Computed values

Task: estimate the r2SCAN+rVV10 result for SnCl3 in P31c.
Answer: calculated density 3.25 g/cc, decomposition energy (negative if stable) -2 meV atom⁻¹ and cohesive energy per atom 3.05 eV/atom

Q: What does r2SCAN+rVV10 give for RbSbSe2 in P-1?
A: The formation energy is -0.8 eV/atom.

Task: estimate the DFT-r2SCAN result for ThIrPd2 in P4/mmm.
Answer: magnetic moment per atom 0.0 μB/atom

Task: estimate the rev-vdW-DF2 result for BaHSCl in C2/m.
Answer: calculated density 3.12 g/cc and decomposition energy (negative if stable) 66 meV atom⁻¹

Task: estimate the r2SCAN, harmonic result for AgTaS3 in Cmcm.
Answer: ω_upper/ω_lower of the lowest phonon gap (r2SCAN, 1 if none) 1, phonon cutoff frequency from r2SCAN 391 cm-1, r2SCAN frequency of the lowest optical mode at Γ (negative values denote imaginary frequencies) 29 cm-1, silver phonon band centre ωav (r2SCAN) 74 cm-1, one-dimensional root-mean-square displacement of silver at 298 K from r2SCAN 0.192 Å and one-dimensional root-mean-square displacement of silver at 0 K from r2SCAN 0.0577 Å

Q: What does DFT-r2SCAN give for K2Be3SiAs4 in C222?
A: The electronic contribution to the dielectric constant is 7.02, the lowest optical phonon frequency is 88 cm-1, the top of the phonon spectrum at Γ with the LO–TO correction applied is 532 cm-1 and the frequency of K vibrating in phase with its periodic images is 107 cm-1.

Q: What does DFT-r2SCAN give for NiSi4 in P-3m1?
A: The calculated density is 3.32 g/cc, the decomposition energy (negative if stable) is 120 meV atom⁻¹, the cohesive energy per atom is 4.76 eV/atom and the electronic density of states at the Fermi level N(EF) is 0.14 per eV per atom.

Task: estimate the r2SCAN, harmonic result for LuBe2Si2 in I4/mmm.
Answer: r2SCAN frequency of the lowest optical mode at Γ (negative values denote imaginary frequencies) 71 cm-1, highest zone-centre mode frequency from r²SCAN, neglecting LO–TO splitting 492 cm-1, lowest cell-doubling phonon frequency (r2SCAN, negative if imaginary) -53 cm-1, most negative vibrational frequency with the r2SCAN meta-GGA (0 if all frequencies are real) -62 cm-1 and phonon cutoff frequency from r2SCAN 506 cm-1

Task: estimate the r2SCAN+rVV10 result for LiBa2CuAs2 in P-6m2.
Answer: m*e along the lightest axis 1.09 m_0, heaviest principal electron mass 6.66 m_0, electron effective mass for density of states calculations 3.14 m_0, vertical energy gap from the conduction band edge to the next band up 0.10 eV, smallest vertical gap to the next band up among states near the conduction band edge 0.10 eV and hole effective mass in the lightest direction 0.24 m_0

Task: estimate the PET-MAD, by classical dynamics at 300 K result for HgInSbTe in R3m (temperature: 800).
Answer: linear thermal expansion coefficient at room temperature from molecular dynamics with a universal interatomic potential 7.5 ppm/K

Q: What does DFT-r2SCAN give for Zr6RePb2 in P-62m?
A: The mean atomic volume is 23 Å3/atom.

Task: estimate the DFT-r2SCAN result for Ag2MgSe2 in P-3m1.
Answer: max(⟨me*⟩, ⟨mh*⟩) 0.56 m_0